InAlP2 (indium aluminum phosphide) in #122, (101) surface plane
functional: r2SCAN+rVV10
surface energy: 1.21 J/m^2

MgAl2SiP4 in #31, (210) surface plane
functional: r2SCAN
surface energy: 0.86 J/m^2

La-Tm-Ru compound La2Tm3Ru2 in #15, (100) surface plane, same orientation, cut at a different position
functional: r2SCAN
surface energy: 1.04 J/m^2

Tm2Ru3Ge5 (thulium ruthenium germanide) in #72, (101) surface plane
functional: r2SCAN
surface energy: 1.32 J/m^2

Nd3Ac5O12 (neodymium actinium oxide) in #156, (02-21) surface plane
functional: r2SCAN
surface energy: 0.79 J/m^2

SrCaAlTaO6 in R3, (02-21) surface
functional: r2SCAN
surface energy: 1.46 J/m^2

GeSi7 in #215, (211) surface plane
functional: r2SCAN
surface energy: 1.54 J/m^2

LuNiGe (lutetium nickel germanide) in #62, (201) surface plane, nonmagnetic calculation
functional: r2SCAN
surface energy: 1.60 J/m^2

NaY2CuSe4 (sodium yttrium copper selenide) in #63, (001) surface plane
functional: r2SCAN
surface energy: 0.45 J/m^2

Ag2CdSiTeSe3 in Cm, (111) surface
functional: r2SCAN+rVV10
surface energy: 0.42 J/m^2

Ba2Zr5N8 in Cm, (112) surface
functional: r2SCAN
surface energy: 0.87 J/m^2

Li2ZnF4 (lithium zinc fluoride) in #91, (100) surface plane
functional: r2SCAN
surface energy: 0.70 J/m^2